First-principles data

- ScSb3Te6 (R-3m, rhombohedral): r2SCAN+rVV10 exfoliation energy (E_exf) 18.7 meV/Å²
- CrSe2 (P-3m1): r2SCAN+rVV10 exfoliation energy (E_exf) 29.6 meV/Å², exfoliation energy without dispersion correction 11.88 meV/Å²
- GdThTe6 (Pm, monoclinic): r2SCAN+rVV10 exfoliation energy (E_exf) 19.6 meV/Å²
- Eu2PBr2 (P-3m1, trigonal): r2SCAN+rVV10 exfoliation energy (E_exf) 12.4 meV/Å², exfoliation energy without dispersion correction 2.03 meV/Å²
- Sb2AsS2 (C2/m, monoclinic): r2SCAN+rVV10 exfoliation energy (E_exf) 32.0 meV/Å²
- GeSiSe3 (P21/c): r2SCAN+D4 exfoliation energy (E_exf) 14.3 meV/Å²
- In3Te4 (R-3m, rhombohedral): r2SCAN+rVV10 exfoliation energy (E_exf) 18.27 meV/Å²
- GdBiBr6 (C2): r2SCAN+rVV10 exfoliation energy (E_exf) 10.4 meV/Å², exfoliation energy without dispersion correction 1.86 meV/Å²
- β-V2O5 (P21/m, monoclinic): r2SCAN+rVV10 exfoliation energy (E_exf) 24.4 meV/Å², exfoliation energy without dispersion correction 6.23 meV/Å²
- Cu2RuO5 (I4mm): r2SCAN+U+rVV10 exfoliation energy (E_exf) 11.6 meV/Å²
- Ni2MnTe3 (P21/m, monoclinic): r2SCAN+rVV10 exfoliation energy (E_exf) 26.0 meV/Å², exfoliation energy without dispersion correction 7.7 meV/Å²
- monoclinic GeAs: r2SCAN+D4 exfoliation energy (E_exf) 16.6 meV/Å²